Simulation summary

According to PET-OMat-S+D3(BJ) (machine-learned potential), a neutral tellurium-on-selenium antisite defect (site 1 of 2) in a sheet of Ga₆SSe₃Te₂ (36-atom supercell, referenced to the pure elements) has a defect formation energy of 0.49 eV. At the PBEsol level, a (100)-oriented surface of Ge₂NiRu (#31) (6.3 Å slab) shows a WF of 4.61 eV. According to PBE, a neutral Au vacancy in Au (Fm-3m) (27-atom cell) (remark: doubtful: the k-mesh, or the interpolation on it, may be too coarse) has a N(E) within ~0.4 eV of EF of 0.235 states/eV per atom. At the PBEsol level, Si substituting for P in NbP (I41md) (1 in 18) shows a substitution energy of 1.57 eV. According to PBE, the (110) surface of LiGe (I41/a) (3.5 Å film) has a mean nearest-neighbor separation of 2.616 Å, a film thickness (nucleus to nucleus) of 2.550 Å and a shortest interatomic distance of 2.496 Å. At the r2SCAN level, a phosphorus-on-carbon substitution (next to 1 Hf and 3 Si) in C₂HfSi (#156) (x_P = 8.33%) (remark: doubtful: the moment doesn't fit the electron count, so bands are partly filled on this k-mesh) shows a cell spin magnetic moment of 0.562 μB and a highest spin moment of any atom of 0.090 μB. According to PBE+D3(BJ), MoS₂Te₂V (#156) has a N(E) within ~0.4 eV of EF of 0.346 states/eV per atom, a spin polarization ratio near the Fermi energy of -24.76 % and a highest spin moment of any atom of 0.675 μB. According to PBE, a copper-on-nickel substitution in FeMnNi₂ (#123) (x_Cu = 12.5%) has a highest spin moment of any atom of 3.394 μB.